We ran r²SCAN+SOC on Cu incorporated on the Ag sublattice in Mg3Ag2Ga9 (C2/m, No. 12) (1 out of 4) (remark: doubtful: it includes the strain energy of another functional's geometry) and found that its ΔE_sub is -0.23 eV.